We ran PBEsol on AlAu (space group #11) and found that its energy of the top of the occupied d states is -3.89 eV.